Simulation summary

ScGe2SbTe5 (space group P3m1) by rVV10 => formation energy -0.4 eV per atom
Al₃Ga₄N₄P₃ (space group Cm) by MACE-MPA-0 (machine-learned potential) => formation energy -0.6 eV per atom
ZrTi2S6 (space group P-3m1) by rev-vdW-DF2 => formation energy -1.5 eV per atom
La₂GeI₂ (space group R3̄m) by rev-vdW-DF2 => formation energy -1.5 eV per atom
In₃Co (space group P4₂/mnm) by DFT (LDA) => formation energy -0.1 eV per atom
Hf3Co3Ge2Si (space group P-62m) by DFT-PBEsol => formation energy -0.8 eV per atom
TaTe₄ (space group P4/mcc) by DFT (LDA) (remark: doubtful: it includes the strain energy of another functional's geometry) => formation energy -0.2 eV per atom
ReMo₂TiS₈ (space group P3m1) by DFT (LDA) (remark: doubtful: it includes the strain energy of another functional's geometry) => formation energy -1.2 eV per atom
In₂YLuO₆ (space group Imm2) by DFT (LDA) (remark: doubtful: it includes the strain energy of another functional's geometry) => formation energy -2.8 eV per atom
sillimanite (Al₂SiO₅) by SevenNet-0 (machine-learned potential) => formation energy -3.0 eV per atom [expt.: formation enthalpy = -623.7 kcal/mol (sillimanite, 298 K)]
Ir₄Cr₂Ba₂Ge₃ (space group Cmcm) by DFT-PBE => formation energy -0.1 eV per atom
Al₂CuRu (space group Cmmm) by PET-MAD-S 1.6 (machine-learned potential) => formation energy -0.6 eV per atom
Ag₂SeP (space group R3̄m) by DFT-PBE => formation energy 0.2 eV per atom
Ga₂AlYN₄ (space group I4̄) by DFT-PBEsol => formation energy -1.0 eV per atom
Mn₂EuC₂ (space group Fddd) by PBE+U => formation energy 0.0 eV per atom
Mo2S3Se, sheet by DFT-PBEsol => formation energy -0.9 eV per atom
CeYIr6B4 (space group P6/mmm) by DFT-PBEsol => formation energy -0.7 eV per atom
NbN (space group P6₃mc) by AM05 => formation energy -1.0 eV per atom [expt.: NbN (hexagonal): formation enthalpy = -1.23 eV/atom]
ZrSi₂N₄ (space group P2₁/m) by DFT-PBEsol => formation energy -1.2 eV per atom
TaBiPb₂O₆ (space group Amm2) by MACE-MPA-0 (machine-learned potential) => formation energy -1.9 eV per atom
ZrHfGe₂O₈ (space group Cm) by DFT-PBE => formation energy -2.5 eV per atom
V₂SnPtSe₈ (space group P3m1) by DFT (LDA) (remark: doubtful: it includes the strain energy of another functional's geometry) => formation energy -0.4 eV per atom
BAlAsSb (space group R3m) by DFT (LDA) (remark: doubtful: it includes the strain energy of another functional's geometry) => formation energy 0.1 eV per atom
HgCd3S3Se (space group P3m1) by DFT-PBEsol => formation energy -0.5 eV per atom
AlGaAs₂ (space group Cm) by revPBE+D3 (remark: doubtful: it includes the strain energy of another functional's geometry) => formation energy -0.4 eV per atom
AlGa₂P₂N (space group P3m1) by DFT-PBE => formation energy -0.4 eV per atom
HfNbN2 (space group P-6m2) by SevenNet-l3i5 (machine-learned potential) => formation energy -1.4 eV per atom
SnZnO2 (space group P3m1) by DFT-r2SCAN => formation energy -1.2 eV per atom
TiWSi₂ (space group R3̄m) by PET-OMat-S (machine-learned potential) => formation energy 0.0 eV per atom
RuAg2 (space group Fm-3m) by DFT-PBEsol => formation energy 1.2 eV per atom
Co₂GePd₂Si₅ (space group P4mm) by DFT-PBEsol => formation energy -0.3 eV per atom
Sn₂Cs₂Cl₃Br₃ (space group P4mm) by PET-OMAD-S+D3(BJ) (machine-learned potential) => formation energy -1.5 eV per atom